Calculated properties

interstitial H2 molecule in 5:1:6 amorphous In-Ga-Zn oxide (ratio In:Ga:Zn), mean over sites beside voids
functional: HISS
remark: a learned potential made the glass; not checked against measurements
lowest single-hop barrier for H2 dissociation into a metal-bound H and a hydroxyl in charge state 0: 0.54 eV
barrier height of the easiest single hop of H2 to a new site, charge state 0: 1.09 eV